Crystal & Symmetry & Functional & Shear modulus [GPa] & Young's modulus [GPa] \\
\hline
Sr$_{2}$AgP & R$\bar{3}$m, No. 166 & r²SCAN & 17 & 42 \\
CaFeTiSb$_{2}$(PO$_{4}$)$_{6}$ & R3, No. 146 & r²SCAN+U & 48 & 116 \\
Sr$_{9}$Lu$_{3}$ScGa$_{2}$O$_{18}$ & P$\bar{3}$, No. 147 & r²SCAN & 65 & 164 \\
Li$_{2}$BaCaAl$_{2}$N$_{4}$ & P2$_{1}$/c, No. 14 & r²SCAN & 62 & 151 \\
LiGaGeSe$_{4}$ & I$\bar{4}$, No. 82 & r²SCAN+rVV10 & 16 & 40 \\
CsBaSrLaMg$_{8}$Al$_{8}$N$_{16}$ & I$\bar{4}$, No. 82 & r²SCAN & 86 & 212 \\
CsLi$_{2}$Pt$_{6}$In$_{9}$ & P4/nmm, No. 129 & r²SCAN & 22 & 58 \\
Pt$_{8}$Al & I4/mmm, No. 139 & r²SCAN & 76 & 209 \\